Calculations on a substitutional P impurity at a lattice site 4.6 Å beneath the (100) surface of Mo with rev-vdW-DF2 yield a P z-coordinate relative to the top atoms of the clean slab (positive towards vacuum) of -4.59 Å, an off-center displacement of P of 0.01 Å, a closest phosphorus–molybdenum contact distance of 2.67 Å, a Bader charge on P of -0.88 e and a greatest distance moved by a host atom of 0.06 Å.
With rev-vdW-DF2, we obtain for P in place of one Ir atom 0.8 Å below the Si-terminated IrSi(011) surface (axes b < a < c, P relaxes off the site) (remark: metastable, as the impurity lies lower away from the site) a P z-coordinate relative to the top atoms of the clean slab (positive towards vacuum) of 0.22 Å, an off-center displacement of P of 1.32 Å, a closest phosphorus–iridium contact distance of 2.33 Å, a closest phosphorus–silicon contact distance of 2.42 Å, a Bader charge on P of -0.35 e and a greatest distance moved by a host atom of 0.54 Å.
With rev-vdW-DF2, we obtain for P substituting for one Ti atom 1.3 Å beneath the Si-terminated (021) surface of C49-TiSi2 (axes a < c < b, P relaxes off the site) (remark: the real surface would probably be partly covered by its own adatoms; metastable, as the impurity lies lower away from the site) a P z-coordinate relative to the top atoms of the clean slab (positive towards vacuum) of 0.72 Å, an off-center displacement of P of 2.14 Å, a closest phosphorus–silicon contact distance of 2.27 Å, a Bader charge on P of -1.08 e and a greatest distance moved by a host atom of 1.16 Å.
Calculations on P_Si in NiSi(010) (Ni/Si-terminated, site depth 3.3 Å) (axes b < a < c) with rev-vdW-DF2 yield a P z-coordinate relative to the top atoms of the clean slab (positive towards vacuum) of -3.31 Å, an off-center displacement of P of 0.04 Å, a closest phosphorus–nickel contact distance of 2.22 Å, a closest phosphorus–silicon contact distance of 2.68 Å, a Bader charge on P of -0.23 e and a greatest distance moved by a host atom of 0.08 Å.